Simulation summary

Within derived from AMSET without the carriers' screening of phonons (r2SCAN's bands fitted to HSE06's, with spin-orbit coupling), and from the phonons' Boltzmann equation (r2SCAN), the indium sulfide In$_{4}$S$_{3}$ (Pnnm) (temperature: 300) is found to have a peak n-type ZT at 600 K with the lattice thermal conductivity scaled from 300 K of 0.53.
Sr$_{4}$La$_{4}$Al$_{6}$WSiO$_{24}$ (Cmmm) was studied in r²SCAN, where its incompressibility equals 195 GPa.
Tl$_{3}$Sc$_{3}$Te$_{2}$Se$_{4}$ (C2/m) (temperature: 900, bands: hse06, carriers: electrons, doping: 19) was studied in phonons at Γ and the response to a field (r2SCAN), where its relative permittivity ε$_{r}$ (static, AMSET input) equals 30.8 and its effective polar optical phonon energy equals 16 meV.
Within r²SCAN, FeNiPt intermetallic (P3$_{1}$12) is found to have a modulus of elasticity in shear of 77 GPa and a tensile modulus of 206 GPa.